Computed values

HSE06 hybrid DFT run on cubic diamond (C), substitutional Ni impurity (NiC), charge 0, spin 1, about C3v symmetry, nucleus: C with 4 C at 1.52 to 1.55 Å, 2.47 Å from the atom with the most spin, mean of 3 alike finished: isotropic HFCC for ¹³C = -6.54 MHz, b(¹³C) (where A∥ = a + 2b) = 0.61 MHz, Voronoi spin population of the atom = -0.004 electrons, local s-channel spin population (PAW-sphere projection) = -0.002 electrons, net p-electron spin within the atom's projector augmented-wave sphere = -0.008 electrons
r2SCAN on HSE06 geometries run on 4H-SiC [P63mc], C on Si's site next to Mg on Si's site, 4H polytype, charge -1, spin 1/2, on the quasi-cubic site of Si and the quasi-cubic site of Si, about C1 symmetry, nucleus: C with 4 Si at 1.88 to 1.90 Å, 2.91 Å from the atom with the most spin (remark: in a test radical the isotropic part was over 25% off the all-electron value) finished: isotropic HFCC for ¹³C = 14.5 MHz, b(¹³C) (where A∥ = a + 2b) = 4.95 MHz